## monoclinic ZrSn2PtSe8 (space group C2/m, monoclinic)
MACE-MPA-0 (machine-learned potential) results
volume: 27.1 Å³/atom

## orthorhombic Mg6CdZnSe8 (space group Cmmm, orthorhombic)
DFT-LDA results
formation energy: -1.07 eV/atom

## trigonal Ta3Nb5C8 (space group P3m1, trigonal)
PET-OMat-S (machine-learned potential) results
volume: 11.7 Å³/atom

## HfPb5C3Ge3 (space group P3m1)
r²SCAN results
density of states within about 0.4 eV of the Fermi level: 0.439 states/eV per atom